DFT results

Ni substituting for Ru at the Σ5 (310)[001] symmetric tilt grain boundary in CsCl-type RuAl, substituting for Ru 1.7 Å from the boundary plane, one solute atom per 0.84 nm² / r²SCAN (remark: not checked against measurements) / solute segregation energy, referenced to a substitutional site in bulk RuAl (negative values favour segregation): 0.38 eV
(010) 180° domain wall in orthorhombic Pca21 HfO2, with the tetragonal pattern reversed and the polar layers in register, which is locally Pbca, at +2% biaxial strain across the polar axis / PBEsol (remark: not checked against measurements) / wall energy: 11.9 mJ/m² / domain-wall migration barrier for a one-step move of the whole wall, oxygen crossing the cation plane: 248.4 mJ/m² / change in P across the wall, with O moving through the cation plane: 140.6 μC cm⁻²
low-density a-InGaZnO4 (ρ = 5.24 g/cm³), Zn atom (neighbours O at 1.96, 1.98 and 1.98 Å; nearest metal Zn at 2.94 Å; 1.77 Å from the defect) at an O vacancy (charge +1; the missing O was bonded to 2 Ga and 1 Zn; nearest metals Zn at 1.8 Å, Ga at 1.8 Å, Ga at 2.8 Å, Ga at 3.7 Å and In at 3.9 Å) / HSE06 on r2SCAN geometries (remark: not checked against measurements; a learned potential made the glass; the isotropic part lacks core polarization; this form is never the stable one in HSE06) / isotropic ⁶⁷Zn hyperfine coupling constant: 92.0 MHz / principal ⁶⁷Zn hyperfine coupling constant of smallest magnitude: 86.0 MHz / ⁶⁷Zn hyperfine principal value (intermediate in magnitude): 89.0 MHz / principal value of A(⁶⁷Zn) with the largest magnitude: 102 MHz
model SiOCH: methylated a-SiO2, 2.8 Si-CH3 nm⁻², 1.4 OH nm⁻², reaction O-H* + Ru(tmm)(CO)3 → O-Ru(CO)3(tmm·H)* (Ru(tmm)(CO)3 = tricarbonyl(trimethylenemethane)ruthenium) at a full inhibitor layer of acetic acid (bound by AcOH + OH* → C2H3O2* + H2O; 0.7 per nm²), 1.45 nm² cell, gas at 10 Pa / transition-state theory on optB88-vdW//r2SCAN+rVV10 (remark: not checked against measurements; one patch of a glass that a learned potential made; the slab may have a lower form; with estimated vibrations) / log10[k(250 °C)/s⁻¹] for the adsorbed precursor state reacting: -11.1
H3O⁺-mediated Si–N bond hydrolysis in Si(CH3)(NH2)2–NHSiH3 (SiCN cluster model) in aqueous solution, 3 further explicit waters, etchant at 1 mol/L, associative path / r2SCAN-D4/SMD//B3LYP-D4 (remark: this method missed its lab check) / Gibbs free energy of the reactant complex relative to the separated reactants at 25 °C: -24.6 kJ mol⁻¹ / ΔG_TS1 relative to the sum of the isolated reactants (Si–O bond making, T = 25 °C): -5.8 kJ mol⁻¹ / G(first intermediate, adduct) − G(separated reactants) at 25 °C: -20.9 kJ mol⁻¹ / Gibbs free energy of the second intermediate (adduct) relative to the separated reactants at 25 °C: -14.7 kJ mol⁻¹ / ΔG(TS3, H transfer) vs. separated reactants at 25 °C: -8.5 kJ mol⁻¹ / Gibbs energy ΔG at 25 °C of the third intermediate (an adduct) referenced to infinitely separated reactants: -50.4 kJ mol⁻¹
orthorhombic intermetallic Lu5Ni2In4 (Pbam), r2SCAN structure, axes c < a < b / r²SCAN / areal ballistic conductance for transport normal to the (001) plane: 0.469 ×10¹⁵ S/m² / areal ballistic conductance for transport normal to the (100) plane: 0.289 ×10¹⁵ S/m² / areal ballistic conductance for transport normal to the (010) plane: 0.205 ×10¹⁵ S/m² / areal ballistic conductance for transport normal to the (110) plane: 0.283 ×10¹⁵ S/m² / areal ballistic conductance for transport normal to the (101) plane: 0.476 ×10¹⁵ S/m² / areal ballistic conductance for transport normal to the (011) plane: 0.469 ×10¹⁵ S/m²
atomic C adsorbed on Ir(211) precovered with 3.7 O per nm², 1.09 nm² cell / r2SCAN+rVV10//rev-vdW-DF2 (remark: the same calculation in rev-vdW-DF2 missed its lab check on clean surfaces) / formation energy with CH4(g) and H2(g) as reference states: 1.85 eV / ΔE_ads relative to the clean surface (positive = weaker adsorption): 0.57 eV
gas-phase reaction Hf(CH3)2Cp2 + C6H5OH → Hf(OC6H5)(CH3)2Cp + CpH, second reactant: a molecular model of a phenolic hydroxyl; surface modeled: an oxidised carbon mask, or a resist / transition-state theory with Eckart tunneling on PW6B95-D3(BJ)//ωB97X-D3(BJ) (remark: not checked against measurements; part of the path wasn't followed, so the barrier may be higher) / log10 of the high-pressure-limit rate constant (cm³ molecule⁻¹ s⁻¹) at 100 °C: -26.9 / log10 of the high-pressure-limit rate constant (cm³ molecule⁻¹ s⁻¹) at 200 °C: -24.7 / log10 of the high-pressure-limit rate constant (cm³ molecule⁻¹ s⁻¹) at 300 °C: -23.2 / log10 of the high-pressure-limit rate constant (cm³ molecule⁻¹ s⁻¹) at 400 °C: -22.1
the gas-phase ion-pair formation e⁻ + MoCl(OMe) → MoCl⁻ + OCH3⁺ (rearranged) + e⁻ / ωB97M-V//ωB97X-D3(BJ) (remark: not checked against measurements; a ground state's spin is unsure) / 0 K thermochemical threshold energy: 9.56 eV
reaction H2O2(g) + e⁻ → OH⁺(g) + OH(g) + 2e⁻, parent molecule: hydrogen peroxide / B2GP-PLYP-D3(BJ)//ωB97X-D3(BJ) (remark: this method's mean absolute error is over its lab check's limit) / 0 K thermochemical threshold energy: 14.84 eV
B substituting for Si at the coincidence interface of tetragonal WSi2(110) with Si-terminated 3C-SiC(111), one solute atom per 0.71 nm², matched at 4:9 surface cells, rotated by 0.2°, SiC strained by -1.7% and -2.5% / RPBE (remark: not checked against measurements; an idealized interface, with no sites tried inside the SiC) / E_seg at the most stable segregation site, relative to a substitutional site in bulk WSi2 (negative if bound): 0.12 eV
water-induced Si–H scission in the Si model cluster Si(SiH3)2(OH)-H under aqueous conditions, 3 further explicit waters, in pure water, associative path / PBE0-D3(BJ)/SMD//B3LYP-D4 (remark: this method missed its lab check) / ΔG‡ at 25 °C (maximum rise in G from the reactants or any prior minimum): 89.5 kJ mol⁻¹ / per-bond log10 TST rate (rate in s⁻¹) in water alone at T = 25 °C: -2.9
interfacial Ge at coincident Mo(001)/TiN(001), one solute atom per 0.79 nm², matched at 8:9 surface cells, rotated by 45°, TiN strained by -0.7% and -0.7% / PBEsol (remark: not checked against measurements; an idealized interface, with no sites tried inside the TiN) / E_seg at the most favorable segregation site, relative to a substitutional site in bulk Mo (negative if bound): -1.77 eV
otherwise bare GaN(10-10) with its in-plane lattice constants changed by −3.0%, reaction CH3* + H* → CH4(g) (recombinative desorption) at two bonded surface atoms (Ga-CH3 and N-H), 1.24 nm² cell / transition-state theory on HSE06-D3(BJ)//r2SCAN+rVV10 (remark: r2SCAN+rVV10 missed its lab check on barriers) / log10 of the rate coefficient for crossing the barrier, in s⁻¹, at 700 °C: 0.8 / log10 of the rate coefficient for crossing the barrier, in s⁻¹, at 900 °C: 2.9 / log10 of the rate coefficient for crossing the barrier, in s⁻¹, at 1100 °C: 4.4
the second transition state in the aqueous cleavage of the Ga-P bond of GaCl2(H2O)-PH2 (a cluster model of GaP) by HBr, 3 further explicit waters, etchant at 1 mol/L, its parts already together, a path on which the metal first binds the new group; at this point: Ga-Br forms / B3LYP-D4/C-PCM / interatomic distance r(Ga-P) for the bond to the departing group: 2.435 Å / unsigned wavenumber of the imaginary mode: 36 cm⁻¹ / d(Ga–Br) of the forming bond: 2.716 Å / forming bond–leaving group bond angle: 80 deg
tetragonal intermetallic RhGa3 (P42/mnm), r2SCAN structure / LAK + Boltzmann transport with a constant mean free path (remark: the same calculation in r2SCAN missed its lab check; a component's sign depends on the scattering that is assumed) / ordinary Hall effect (OHE) coefficient in a weak a-axis magnetic field at 295 K (negative for electrons): 6.01 ×10⁻¹⁰ m³/C / low-field ordinary RH (295 K, H ∥ c): -28.3 ×10⁻¹⁰ m³/C / low-field ordinary Hall constant at 295 K, averaged over field directions (positive if hole-like): -5.41 ×10⁻¹⁰ m³/C